First-principles data

Within r2SCAN+rVV10, NH3/H(1 ML, fcc)/Co(0001) (coverage 1.19 per nm², intact) is found to have a shortest bond from adsorbate N to surface Co of 2.32 Å and a largest change in N-H bond length on adsorption of 0.001 Å.
Within rev-vdW-DF2, NH3 adsorbed on Co/Si-terminated CoSi2(110) is found to have a shortest bond from adsorbate N to surface Co of 2.08 Å and a N-H bond length within the adsorbate of 1.02 Å.
Within rev-vdW-DF2, SiClN(C(CH3)(NCH3))(CH3) on the CoSi(100) surface terminated by both Co and Si is found to have a shortest bond from adsorbate N to surface Co of 1.94 Å, a shortest bond from adsorbate N to surface Si of 1.99 Å, a shortest bond from adsorbate Si to surface Co of 2.15 Å, a shortest bond from adsorbate Si to surface Si of 2.51 Å, a longest C-N bond length within the adsorbate of 1.48 Å and a C-C bond length within the adsorbate of 1.50 Å.